## single Co adatom on Al(111) with Ge in a quarter of its top layer
transition-state theory on PBEsol with r²SCAN+rVV10's prefactor results
remark: not checked against measurements; the adatom is metastable, as it's lower once it enters or rearranges the surface; functionals disagree on its spin; the added element's arrangement is assumed
jump rate per path along the easiest diffusion direction at 25 °C: 2e+07 s⁻¹
jump rate per path along the easiest diffusion direction at 100 °C: 2.5e+08 s⁻¹
jump rate per path along the easiest diffusion direction at 250 °C: 4.5e+09 s⁻¹
jump rate per path along the easiest diffusion direction at 400 °C: 2.3e+10 s⁻¹

## amorphous In-Ga-Zn-O (In:Ga:Zn = 1:4:1), O atom (bonded to 2 Ga and 1 Zn at 1.88 to 1.90 Å), defect-free, quenched sample 5
r²SCAN with semicore states results
remark: such values missed their lab check; a learned potential made the glass
¹⁷O quadrupolar coupling constant C_Q: 3.76 MHz

## SiO2(101) (α-cristobalite, OSiMe3: 2.4 nm⁻², OH: 2.4 nm⁻²), O atom (in a molecule with no bond to the surface; bonded to C and Hf) of intact adsorbed Hf(MeCp)2Me(OMe), coverage 0.61 per nm²
HSE06 ΔSCF on r²SCAN+rVV10 geometries results
remark: its lab check passed, but had no case like this; one of several forms of this termination
E_B(O 1s) (adsorbate-free surface E_vac = 0, calibrated to one experimental line): 535.38 eV
O 1s chemical shift referenced to the substrate's own O 1s line: -1.85 eV

## m-O2Zr, pair made of a Cl substitutional on O and a La substitutional on Zr (ClO–LaZr), charge -1, spin 1/2, on the O site with 3 Zr at a mean 2.09 Å, about C1 symmetry, nucleus: La with 6 O at 2.24 to 2.47 Å and 1 Cl at 2.78 Å, part of the defect, 3.66 Å from the atom with the most spin
DD-PBE0 on HSE06 geometries results
∫(ρ↑ − ρ↓) dV over the atom's Voronoi cell: 0.003 electrons

## hafnon (HfO4Si), pair made of a F substitutional on O and a Ti substitutional on Hf (FO–TiHf), charge 0, Cs symmetry, atom: the defect's F, with 1 Si and 1 Hf as neighbours
r2SCAN results
Einstein frequency along the stiffest axis (all other atoms fixed): 634 1/cm
middle principal Einstein frequency of the atom with the rest of the lattice held fixed: 300 1/cm
Einstein wavenumber along the softest principal axis (all other atoms fixed): 216 1/cm

## Si(111), with one H on each top Si atom, etch step OH(g) → OH (on its neighbour Si and a further Si), with the surface's Si-Si parted (the first reaction of OH• near the Si-Si back bond of (*Si)2Si(OH)2; once the site has reacted with 1 H2O), 1.15 nm² cell
r²SCAN+rVV10 results
remark: its electronic state is in doubt
length of the Si–O bond formed in the reaction, in the product geometry: 1.80 Å

## a-GaZnO (Ga:Zn = 1:1), Ga atom (bonded to 4 O; 2.55 Å from the defect) at an O vacancy (charge +2; the missing O was bonded to 2 Ga and 1 Zn; nearest metals Ga at 1.8 Å, Zn at 2.5 Å, Ga at 2.6 Å, Ga at 2.7 Å and Ga at 3.4 Å)
r2SCAN results
remark: such values missed their lab check; a learned potential made the glass; includes a lasting rearrangement of the glass
⁷¹Ga quadrupolar coupling constant C_Q: 20.8 MHz
asymmetry parameter of the nuclear quadrupole interaction: 0.37

## NH2- and NH-covered beta-phase Si3N4(0001) (6.0 and 6.0 per nm², respectively), C atom (in a molecule with no bond to the surface; bonded to 3 H and O; one of 3 alike) of intact adsorbed SiPh(OMe)3, coverage 0.67 per nm²
HSE06 ΔSCF on r²SCAN+rVV10 geometries results
remark: not checked against measurements
carbon 1s core-level binding-energy shift relative to C bonded to 3 H and O in gaseous C6H5Si(OCH3)3: -0.85 eV

## 2H-MoSe2 (P63/mmc) doped on the Se site to O/(O + Se) = 6.25% (2.0×10²¹ cm⁻³), bulk layered crystal, periodic array of neutral dopants, at the undoped r2SCAN+rVV10 lattice, no spin-orbit coupling
TASK on r²SCAN+rVV10 geometries results
remark: not checked against measurements
doping-induced shift of the lowest level of the split conduction band edge: 0.057 eV
spectral weight of the lowest level of the split conduction band edge: 68 %
shift of the second-lowest split CBM level upon doping: 0.261 eV
spectral weight of the second-lowest sublevel of the split CBM: 19 %

## a-InGaO (In:Ga = 3:1), In atom (bonded to 6 O at 2.11 to 2.41 Å), defect-free, quenched sample 8
r²SCAN with semicore states results
remark: such values missed their lab check, which had only other elements; a learned potential made the glass
C_Q(¹¹⁵In): -153 MHz

## HfZrO4 (space group Pc), C on O's site next to Y on Zr's site, polar orthorhombic phase, Hf and Zr in alternate (001) planes, charge +1, on the O site with 2 Zr at 2.04 to 2.16 Å and 1 Hf at 2.13 Å
r2SCAN results
net atomic charge from Bader analysis for one O atom 2.3 Å from the center of the defect: -1.21 e
net atomic charge from Bader analysis for one O atom 2.4 Å from the center of the defect: -1.33 e
net atomic charge from Bader analysis for one O atom 2.5 Å from the center of the defect: -1.32 e
net atomic charge from Bader analysis for one O atom 2.6 Å from the center of the defect: -1.21 e
net atomic charge from Bader analysis for one Hf atom 2.7 Å from the center of the defect: 2.44 e
net atomic charge from Bader analysis for one O atom 2.7 Å from the center of the defect: -1.33 e

## single Co adatom on Mo(110) with Ag in a quarter of its top layer
r²SCAN+rVV10 results
remark: not checked against measurements; functionals disagree on its spin; the added element's arrangement is assumed
adatom migration barrier for hopping in the most favorable direction: 0.854 eV
E_a for exchange with a surface atom: 1.382 eV

## a-InGaO (In:Ga = 1:2), O atom (neighbours Ga at 1.75 Å (which has 3 O), In at 2.15 Å (5 O), In at 2.26 Å (7 O); 2.79 Å from the defect) at an O vacancy (charge +2; the missing O was bonded to 2 Ga; nearest metals Ga at 2.2 Å, Ga at 2.7 Å, Ga at 2.9 Å, In at 3.4 Å and In at 3.5 Å), 1 eV broadening, energy scale calibrated to ZnO's measured peak
r²SCAN with a full core hole results
remark: such values missed their lab check; a learned potential made the glass
O K-edge absorption onset at a cross section of 0.25 Mb: 530.68 eV
center of gravity of the O K-edge absorption from 528 to 548 eV: 538.53 eV
E_peak (O K-edge XAS, peak 1 of 5): 532.3 eV
hν at the 2nd of 5 O K-edge absorption maxima: 534.0 eV
O K-edge absorption peak energy (3rd of 5 peaks): 537.3 eV
O K-edge NEXAFS peak position (4th of 5): 540.1 eV

## 4H-CSi, pair made of a Be substitutional on Si and the O interstitial (Be_Si–O_i), 4H polytype, charge -1, Cs symmetry
r2SCAN results
length of the defect's O-C bond: 1.362 Å
length of the defect's Be-O bond: 1.774 Å
net spin magnetic moment: 1 μ_B

## Al4AsSb3 (space group P-43m), Si substitutional on As (SiAs), an ordered alloy
HSE06 + a hydrogenic model with r²SCAN's band mass results
remark: spin-orbit coupling matters here, and is left out; not checked against measurements
(-1/0) level relative to the valence band maximum: 0.06 eV
(-1/0) level's depth below the conduction band minimum: 1.37 eV

## gaseous PtHMe(cod), name: (1,5-cyclooctadiene)hydrido(methyl)platinum
ωB97M-V//ωB97X-D3(BJ) results
remark: not checked against measurements
vertical IP: 7.93 eV
AIE: 7.77 eV

## amorphous InGaZnO4 capped with amorphous Al2O3, model's only O atom bonded to two Al in the amorphous Al2O3 in a stack
PBEsol on HSE06 geometries results
remark: atoms' shifts narrowly missed their lab check; one small model of the interface
O 1s binding energy shift in the initial-state approximation, relative to the average binding energy in the interior of the amorphous Al2O3: -0.81 eV

## adsorbed Pt(c-CCHCHCHCH)(CH3)3 on Pt(111)
optB88-vdW//rev-vdW-DF2 results
remark: the same calculation in rev-vdW-DF2 missed its lab check; an adsorbate's ring lies on the surface, and has nearly left its metal; a pose with a barely broken bond is lower; some starts fell apart, so it may be short-lived
formation energy relative to Pt(s), CH4(g) and H2(g): 6.94 eV

## gas-phase dissociative electron attachment e⁻ + YCl2(NMe2) → YCl2⁻ + NMe2
CCSD(T)//ωB97X-D3(BJ) results
remark: not checked against measurements
thermochemical threshold E_th(0 K): 2.24 eV

## Ni3Si (space group Pm-3m), Hf diffusion via vacancies, starting from Hf on Ni's site and a vacancy of Ni, whose lowest pair has Hf moved to Si's site
r2SCAN results
Bader atomic charge of hafnium in the transition-state configuration: 1.55 e
μ(Hf) at the transition state: 0 μ_B
relaxation volume at the saddle point: 10.9 Å³
minimum Hf-Ni distance at the transition state: 2.49 Å
minimum Hf-Si distance at the transition state: 2.63 Å

## bare (101) surface of anatase TiO2, reaction TiCl4 → TiCl3* + Cl* (dissociative adsorption), 1.16 nm² cell
r²SCAN+rVV10 results
highest occupied level of the slab relative to the vacuum level before the reaction: -7.85 eV
vacuum-referenced LUMO level of the slab prior to the reaction: -4.97 eV
Δμ_z per cell at the TS relative to the surface before reaction (z along the outward normal): -0.28 e Å

## bulk Ge (Fd-3m) containing Pb_Ge defects at a site fraction of 0.781% (3.4×10²⁰ cm⁻³), periodic array of neutral dopants, at the undoped r2SCAN lattice, no spin-orbit coupling, conduction band edge taken at L
HSE06 on r²SCAN geometries results
remark: not checked against measurements
conduction band velocity normalized to the undoped band's at the level one electron per dopant would reach (corrected for the dopant array's band folding): 1
spectral weight of the unfolded conduction band at the hypothetical E_F for n = N_dopant: 99 %
site-projected CB weight on Pb (at the filling level for 1 electron/dopant): 0.5 %
fraction of the conduction band on the replaced host atom prior to doping, at the filling level for one electron per dopant: 0.8 %

## gaseous Bi(OMe), name: methoxobismuth
binary-encounter-Bethe (BEB) theory on Hartree-Fock orbitals with an ωB97M-V threshold results
remark: this method missed its lab check
maximum total electron-impact ionization cross section: 9.13 Å²

## wz-AlN with a cation-site Fe concentration of 25%, stress-free, one quasi-random Al36Fe12N48 cell, single domain
HSE06 results
remark: not checked against measurements; an electronic state is unsure
piezoelectric stress coefficient e33: 1.39 C/m²
piezoelectric stress coefficient e31: -0.53 C/m²
piezoelectric stress coefficient e15: -0.24 C/m²
e31,f: -1.03 C/m²

## the reaction Ir(CH2CHCH2)(CO)3* → Ir(CH2CHCH2)(CO)2* + CO* on Ir(100)
RPBE//rev-vdW-DF2 results
remark: this method puts whole depositions too far uphill
energy change of the surface reaction, each species adsorbed on its own: -0.59 eV

## 1.56 at.% V-substituted Si (Fd-3m, impurity density 7.7×10²⁰ cm⁻³), periodic array of neutral dopants, at the undoped r2SCAN lattice, no spin-orbit coupling
TASK on r²SCAN geometries results
remark: not checked against measurements; its carriers are neither clearly free nor bound; the valence band edge is ill-defined
centroid of the majority-spin V d resonance in the conduction band, measured from the valence band maximum: 1.39 eV
E_min(V d, majority spin, CB) − E_VBM: 1.10 eV
E_top(majority-spin V d, CB) − E_VBM: 1.92 eV
filling fraction of the majority-spin V d state in the conduction band: 0.0 %
V character of the majority spin V d-derived conduction-band level: 50 %

## fluorine-terminated germanium (110) with one Ge-F bond per top-layer atom, etch step (*Ge)(*GeF)GeF2 + H2O(g) → (*Ge)GeF2(OH) + *GeHF (H2O breaking the Ge-Ge chain bond; once the site has reacted with 1 F2), 1.36 nm² cell
r²SCAN+rVV10 results
remark: its k-points omit Γ, so the gap may be too wide
calculated E_gap (thin slab, incl. surface states, before reaction): 2.00 eV
calculated transition-state bandgap of the thin slab with surface states: 1.89 eV
calculated thin-slab band gap including surface states with the products adsorbed: 2.02 eV

## m-HfO2, pair made of a W substitutional on Hf and a missing O atom (WHf–VO), charge -1, spin 3/2, on the O site with 3 Hf at a mean 2.08 Å, about C1 symmetry, nucleus: O with 1 W at 2.13 Å and 3 Hf at 2.13 to 2.21 Å, 2.13 Å from the atom with the most spin
HSE06 results
isotropic part of the ¹⁷O hyperfine tensor: -2.26 MHz
uniaxial hyperfine constant b of the oxygen-17 nucleus (A∥ = a + 2b): 2.63 MHz
nuclear quadrupole coupling constant of ¹⁷O: -1.60 MHz
nuclear quadrupole coupling asymmetry η: 0.51
∫(ρ↑ − ρ↓) dV over the atom's Voronoi cell: 0.136 electrons
s-projected spin magnetization within the atom's PAW sphere: 0.001 electrons

## amorphous In-Ga-Zn-O (In:Ga:Zn = 10:1:1), O atom (bonded to 3 In; to 4 In without the defect; 3.59 Å from the defect) at an O vacancy with one H 2.5 Å away (charge -1; as H on metal; the missing O was bonded to 3 In and 1 Ga; the metals nearest to the vacant site are Ga at 1.6 Å, In at 2.1 Å, In at 2.2 Å, In at 2.4 Å and In at 3.6 Å)
HSE06 on r²SCAN geometries results
remark: such values missed their lab check; a learned potential made the glass; the structure isn't a minimum in HSE06; metals trap two of the electrons, and in HSE06 such forms are almost never as stable as charge +1; the sign means little, as η is near 1
¹⁷O quadrupolar coupling constant C_Q: -1.15 MHz

## AlN (P63mc) at a doping level of 1.3×10²¹ cm⁻³ (2.78% substitution of Al by Si), periodic array of neutral dopants, at the undoped r2SCAN lattice, site symmetry m, no spin-orbit coupling
HSE06 on r²SCAN geometries results
remark: not checked against measurements; another form is close in energy, and other methods may prefer it
rms electron–impurity matrix element times supercell volume at momentum transfer 0.63 Å⁻¹, 0.80 eV from the band edge: 44 eV Å³

## tetragonal O3SrTi, Cd substitutional on Ti (CdTi), charge -1, spin 1/2, about C1 symmetry, nucleus: O with 2 Ti at 1.89 to 2.06 Å and 2 Sr at 2.72 to 2.74 Å, 2.69 Å from the atom with the most spin
HSE06 results
remark: this charge is never the stable one; some of the distortion may be the host's own
¹⁷O principal hyperfine coupling constant (smallest in magnitude): -0.44 MHz
¹⁷O A-tensor eigenvalue of intermediate magnitude: -0.62 MHz
largest-magnitude principal value of the ¹⁷O hyperfine tensor: -24.9 MHz
core-polarization contribution to the ¹⁷O isotropic hyperfine coupling constant: 7.03 MHz

## monoclinic Ga2O3, vanadium substitutional on Ga, on the Ga site with 6 O neighbours at a mean 2.00 Å, net spin 0 μB at charge +2 and 1 μB at charge +1, in a metastable form at charge +2
HSE06 results
(+1/+2) level relative to the valence band maximum: 1.02 eV
(+1/+2) level's depth below the conduction band minimum: 3.19 eV